Calculated properties

With r2SCAN, we obtain for a (210) slab of Ru2Ta [Pnma, No. 62] a WF of 4.60 eV.
Calculations on a (312) slab of PtSnZr6 [Pm-3, No. 200] with r2SCAN yield a WF of 3.40 eV.
With PBEsol, we obtain for a (001) slab of Nb2Ti [Cmcm, No. 63] a WF of 4.62 eV.
Calculations on the (10-1) surface of Ti6C5 [C2/m] with r2SCAN yield a WF of 3.93 eV.
Calculations on a (10-10) slab of CoEr2Ga3 [P6_3/mmc, No. 194] with r2SCAN yield a WF of 2.97 eV.
Calculations on the (100) surface of Ti4InN [Cmcm] with r2SCAN yield a WF of 3.89 eV.
Calculations on a (110) slab of Au4Cr [I4/m, No. 87] with r2SCAN+rVV10 yield a WF of 4.96 eV.
Calculations on a (01-18) slab of C4TiZr3 [R-3m, No. 166] with r2SCAN yield a WF of 4.15 eV.
With PBEsol, we obtain for a (100) slab of Ca3IrZn2 [Pnma, No. 62] a WF of 3.07 eV.
Calculations on a (20-21) slab of Co3GaSn2 [P6/mmm, No. 191] with r2SCAN yield a WF of 4.51 eV.
Calculations on the (001) surface of Y2Ni2Al [Immm] (no spin) with r2SCAN yield a WF of 2.38 eV.
With PBEsol, we obtain for the (331) surface of MgHfIr2 [Fm-3m] a WF of 4.20 eV.
Experimentally, Ag (Fm-3m) has a work function of 4.3 eV (approximate). With r2SCAN, we obtain for a (10-11) slab of hcp Ag [P6_3/mmc, No. 194] a WF of 4.24 eV.
With r2SCAN+rVV10, we obtain for a (100) slab of B2Pt5 [C2/c, No. 15] a WF of 5.27 eV.
With r2SCAN+rVV10, we obtain for a (201) slab of Ge2KPt4 [P4_2/mnm, No. 136] a WF of 3.36 eV.
With r2SCAN, we obtain for a (11-20) slab of STi [P-6m2, No. 187] a WF of 3.63 eV.
With r2SCAN+rVV10, we obtain for a (102) slab of GaPZr4 [P4/mcc, No. 124] a WF of 3.50 eV.
Calculations on the (102) surface of Sc3TaRu4 [I4/mmm] with r2SCAN yield a WF of 3.52 eV.
With r2SCAN, we obtain for a (211) slab of Cd4PdSr [Pmma, No. 51] a WF of 3.54 eV.
Calculations on a (0001) slab of CHf6N2 [P-31m, No. 162] with PBEsol yield a WF of 4.66 eV.
With r2SCAN, we obtain for a (110) slab of N4ZnZr8 [I4/m, No. 87] a WF of 3.63 eV.
Calculations on a (001) slab of IrMn2 [Cmcm, No. 63] with r2SCAN yield a WF of 4.30 eV.
With r2SCAN, we obtain for a (010) slab of CuZr2 [C2/m, No. 12] a WF of 3.34 eV.
With r2SCAN, we obtain for the (-211) surface of Ti4Nb3Mo2 [P-1] a WF of 4.47 eV.
Calculations on a (10-10) slab of N2Zr3 [R-3c, No. 167] with r2SCAN+rVV10 yield a WF of 3.39 eV.
With r2SCAN, we obtain for a (010) slab of Mg5NbRh6 [Cmmm, No. 65] a WF of 4.02 eV.
Calculations on a (21-31) slab of IrMn3Zr2 [R-3m, No. 166] with r2SCAN yield a WF of 3.62 eV.
With r2SCAN, we obtain for the (11-20) surface of Sc4TlAl [P-6m2] a WF of 3.77 eV.
Measurements on BFe2 (I4/mcm) find a work function of 3.3 eV. With r2SCAN, we obtain for a (332) slab of tetragonal BFe2 [I4/mcm, No. 140] a WF of 4.62 eV.
Calculations on a (11-21) slab of β-CNb2 with r2SCAN yield a WF of 4.30 eV.
With PBEsol, we obtain for the (001) surface of Tb2Ir2Hg [C2/c] a WF of 3.35 eV.
With r2SCAN, we obtain for a (112) slab of Ag4Ba [C2/m, No. 12] a WF of 3.28 eV.